Y3IrC4 (space group Immm); r2SCAN; iridium electric field gradient (Vzz): 16.3 ×10²¹ V/m²; asymmetry parameter of the electric field gradient at Ir: 0.57; magnitude of CQ(Ir): 321 MHz; highest Ir NQR frequency: 169 MHz